## ZnCdC2O6 (space group R-3)
PET-MAD-S 1.6 (machine-learned potential) results
E$_{mix}$ (ref. CdCO$_{3}$ and ZnCO$_{3}$, both R$\bar{3}$c): -1.738 meV per atom